Simulation summary

crystal; space group; system; method; remark; result
Bi2Mg2NaK; P4mm; neutral Mg vacancy, periodic cell with 24 atoms; r2SCANh; doubtful; "net spin moment of the cell 0.500 μB; largest spin moment on one atom 0.105 μB"
MnAt2; C2/m; neutral interstitial Li atom, periodic cell with 36 atoms; rVV10; doubtful; "net spin moment of the cell 0.000 μB; largest spin moment on one atom 4.447 μB"
PtCs2Cl2Br2; Pmm2; Te dopant on a Br site, 1/8 substitution; v2-sregTM; -; "net spin moment of the cell 1.023 μB; largest spin moment on one atom 0.347 μB"
wolframite-type MgMoO4; P2/c; Bi substituting for Mo, 1 in 4; HLE17; -; "net spin moment of the cell 1 μB; largest spin moment on one atom 0.333 μB"
Nb2O5; P-1; Ru substituting for Nb, 1 in 8; r2SCAN+D3(BJ); -; "net spin moment of the cell 3 μB; largest spin moment on one atom 1.417 μB"
MnBaS2O8; R-3; neutral interstitial Cu atom, periodic cell with 36 atoms; AK13; -; "net spin moment of the cell 14 μB; largest spin moment on one atom 4.691 μB"
PbBa2B6O12; R-3; La dopant on a Ba site, 1/4 substitution; optB88-vdW; -; "net spin moment of the cell 1.001 μB; largest spin moment on one atom 0.234 μB"
cotunnite HfO2; -; In dopant on a Hf site, 1/8 substitution; PBEsol; doubtful; "net spin moment of the cell 0.475 μB; largest spin moment on one atom 0.045 μB"
VNiO4; Imma; W dopant on a vanadium site, 1/6 substitution; optB88-vdW; doubtful: the moment doesn't fit the electron count, so bands are partly filled on this k-mesh; "net spin moment of the cell 6.055 μB; largest spin moment on one atom 0.900 μB"
Pt5Co; Amm2; neutral interstitial O atom, periodic cell with 36 atoms; HISS; doubtful; net spin moment of the cell 22.93 μB
In2PbF4; -; neutral Pb vacancy in a sheet, 28-atom cell; LDA; -; "net spin moment of the cell 0.000 μB; largest spin moment on one atom 0.000 μB"
Zn2Mg2STe3; Pm; neutral Mg vacancy (next to 4 Te), periodic cell with 32 atoms; LDA; doubtful: the moment doesn't fit the electron count, so bands are partly filled on this k-mesh; "net spin moment of the cell 1.033 μB; largest spin moment on one atom 0.221 μB"